Computed values

We ran PET-OMat-S (machine-learned potential) on Li2SrI4 (space group C2/m) and found that its formation energy is -1.5 eV/atom.

We ran MS2 on CaSb2 (space group Cmcm) (remark: doubtful: it includes the strain energy of another functional's geometry) and found that its formation energy is -0.6 eV/atom.

When W2CoIr3 (space group R-3m) is calculated with HSE06 (remark: not the ground state), the formation energy is 0.2 eV/atom.

When Ta3Mo2WB6 (space group C2) is calculated with RPA@r2SCAN, the formation energy is -0.7 eV/atom.